DFT results

monoclinic HfO2 (P2_1/c), pair made of tantalum incorporated on the hafnium sublattice and calcium incorporated on the hafnium sublattice (TaHf–CaHf), lowest formation energy configuration for each q by DFT-HSE06 (remark: not checked against measurements) => Ω_rel for q = -1 with EF at the valence-band maximum 3.9 Å3, relaxation volume in charge state -1 with the Fermi level at the conduction band minimum 3.8 Å3, strain derivative of the defect formation energy, dE_f/dε, for biaxial tension in the (001) plane, q = -1, EF at the VBM -114 meV/%, first derivative of the defect formation energy with respect to tensile strain, [100] uniaxial stress, q = -1, Fermi level pinned at the top of the valence band -69 meV/%
ZrHfO4 (Pc), pair made of tantalum incorporated on the hafnium sublattice and lanthanum incorporated on the hafnium sublattice (TaHf–LaHf), atomically ordered alloy, global-minimum geometry for each charge state q by DD-r2SCAN (remark: not checked against measurements) => V_rel (q = 0) 10.7 Å3, formation energy sensitivity to equibiaxial tensile strain in the (001) plane for the defect with charge 0, ∂E_form/∂ε -213 meV/%, strain derivative of the defect formation energy under uniaxial tension along [100], charge state 0 -64 meV/%
GaN, pair made of interstitial hydrogen and sulfur incorporated on the nitrogen sublattice (H_{i}–S_{N}), lowest formation energy configuration for each q by DD-r2SCAN (remark: not checked against measurements) => V_rel (q = 0) 16.0 Å3, formation energy sensitivity to equibiaxial tensile strain in the (001) plane for the defect with charge 0, ∂E_form/∂ε -288 meV/%, strain derivative of the defect formation energy for uniaxial stress along [100] (tensile strain positive), charge state 0, minimum over defect orientations -99 meV/%, highest slope of formation energy vs. tensile strain among defect orientations, uniaxial stress along [100], charge 0 -94 meV/%
zinc-blende InP (F-43m), As on P's site next to a vacancy of P, in the lowest form on its migration path by DFT-HSE06 (remark: a rival form or path lies close; the same calculation in r2SCAN missed its lab check) => Ω_rel for q = -1 with EF at the valence-band maximum -19.7 Å3, relaxation volume in charge state -1 with the Fermi level at the conduction band minimum -33.9 Å3